First-principles data

Within LAK, MgHg7O8 (space group Cm) (remark: doubtful) is found to have a direction-averaged hole mass m_h (harmonic mean) of 1.719 m_0.
Si5C2Sn3 (space group Cm) (under an applied pressure of 10 GPa) was studied in r²SCAN, where its maximum distance from Si to its first-shell neighbors equals 2.698 Å and its volume change equals -9.196 %.